r²SCAN gives YScInN3 (100) (space group #12) (14.7 Å film) an IP of 3.18 eV.
PBEsol+D3(BJ) gives a two-dimensional (2D) nanosheet of BiSb3Te3Se3 an IP of 4.67 eV.